First-principles data

With PBE, we obtain for Ga3PAs2 (Imm2) (-0.75% uniaxial strain along [001]) a distance from As to its farthest first-shell neighbor of 2.483 angstrom and a mean strain normal to the load axis of 0.225 %. With PBEsol, we obtain for InAl3NAs3 (Cm) (+2% biaxial strain in the (001) plane) a distance from As to its farthest first-shell neighbor of 2.674 angstrom and an ε⊥ (normal to the (001) plane) of -2.401 %. Calculations on Al2B2N3As (Pmm2) (at 2 GPa) with rVV10 yield a distance from As to its farthest first-shell neighbor of 2.012 angstrom and a volume change of -6.283 %. With r2SCAN, we obtain for In5PAs4 (Cm) (-4.5% biaxial strain in the (001) plane) a distance from As to its farthest first-shell neighbor of 2.628 angstrom and an ε⊥ (normal to the (001) plane) of 4.197 %. Calculations on Ga2Al3P2As3 (Imm2) (-3% biaxial strain in the (100) plane) with PBE yield a distance from As to its farthest first-shell neighbor of 2.455 angstrom and an ε⊥ (normal to the (100) plane) of 1.914 %. With PBEsol, we obtain for AlGaPAs (Pmc21) (at 0.5 GPa) a distance from As to its farthest first-shell neighbor of 2.448 angstrom and a volume change of -0.625 %. Calculations on Cu3AsP2Cl2 (Fmm2) (at 4.5 GPa) with PBE yield a distance from As to its farthest first-shell neighbor of 2.292 angstrom and a volume change of -7.970 %. Calculations on InAl3As4 (P2/m) (at 2.5 GPa) with r2SCAN yield a distance from As to its farthest first-shell neighbor of 2.797 angstrom and a volume change of -2.759 %. Calculations on PtNiAlAs (Pmn21) with PBE yield a distance from As to its farthest first-shell neighbor of 2.878 angstrom. Calculations on silver arsenide (Ag3As) (Pmm2) (-2% biaxial strain in the (001) plane) with r2SCAN yield a distance from As to its farthest first-shell neighbor of 3.061 angstrom and an ε⊥ (normal to the (001) plane) of 2.996 %. Calculations on In3PAsSb (Cm) (+2.25% biaxial strain in the (001) plane) with PBE yield a distance from As to its farthest first-shell neighbor of 2.726 angstrom and an ε⊥ (normal to the (001) plane) of -1.958 %. Calculations on Ta2As3P (Cm) (+2% uniaxial strain along [001]) with PBEsol yield a distance from As to its farthest first-shell neighbor of 2.970 angstrom and a mean strain normal to the load axis of -0.426 %.